DFT results

YCu in Pm3̄m, r2SCAN structure | hybrid DFT (HSE06) | ρλ at constant λ 11.4 ×10⁻¹⁶ Ω m²
zinc blende GaP, point defect C(P) | r2SCAN with HSE06 band edges + a hydrogenic model with r2SCAN's band mass (remark: this method missed its lab check) | (−/0) CTL above the VBM 0.06 eV | (−/0) CTL below the CBM 2.20 eV; vs observed: GaP (F-43m): defect level above the valence band 54 meV (for C, acceptor, P site, low temperature); GaP (zincblende, F-43m): defect level above the valence band 0.0543 eV (for C, shallow acceptor, P site)
pre-reactive complex for the protonolysis reaction MoO₂Br₂ + N₂H₄ → MoO₂(NH₂NH)Br + HBr in the gas phase, singlet | ωB97M-V//ωB97X-D3(BJ) (remark: not checked against measurements) | relative enthalpy ΔH at 298 K (isolated reactants taken as zero) -80.5 kJ/mol
In₂O₃ in the amorphous state, O atom (neighbours In at 2.07 Å (which has 5 O), In at 2.08 Å (6 O), In at 2.10 Å (5 O); 2.94 Å from the defect) at an O vacancy (charge +2; the missing O was bonded to 3 In; nearest metals In at 2.4 Å, In at 2.6 Å, In at 2.8 Å, In at 3.8 Å and In at 3.9 Å) | r2SCAN with half a core hole (remark: such values missed their lab check; a learned potential made the glass) | O K-edge onset energy relative to that of the same atom in the defect-free cell -0.35 eV | O K-edge XAS centroid shift vs. the same atom in the defect-free structure -0.11 eV
the reaction C2* → 2 C* on Mo/N-terminated β-Mo2N(001) | r2SCAN+rVV10//rev-vdW-DF2 (remark: not checked against measurements) | reaction energy E_rxn, non-interacting separate adsorbates -1.43 eV
H/Ge(100)-(2×1) at one H per dimer atom, reaction GeCl4 → GeCl3* + Cl*, 1.28 nm² cell | rev-vdW-DF2//r2SCAN+rVV10 (remark: not checked against measurements) | reaction energy from the separated reactants to the adsorbed products -0.74 eV
wurtzite AlN, point defect Zr(Al), charge +1, no free-carrier scattering, averaged over directions | r2SCAN + T-matrix and Boltzmann transport (remark: this method missed its lab check on dopants that give free carriers; the defect's scattering is probably a little low) | n_defect for a 10% reduction in κL at 300 K 3.1e+18 cm⁻³ | n_defect for a 50% reduction in κL at 300 K 5.9e+19 cm⁻³
amorphous InGaZnO_x (In/Ga/Zn molar ratio 2/1/1), O atom (bonded to 2 Ga; to 1 In and 2 Ga without the defect; 2.58 Å from the defect) at an O vacancy holding one H (charge -1; as H on metal; the missing O was bonded to 1 In, 1 Ga and 1 Zn; nearest metals In at 2.2 Å, In at 2.6 Å, Ga at 3.3 Å, Zn at 3.6 Å and Ga at 3.8 Å) | LAK on r2SCAN geometries (remark: such values missed their lab check; a learned potential made the glass; it may ionize in a larger cell; metals trap two of the electrons, and in HSE06 such forms are almost never as stable as charge +1; includes a lasting rearrangement of the glass) | ¹⁷O C_Q 3.95 MHz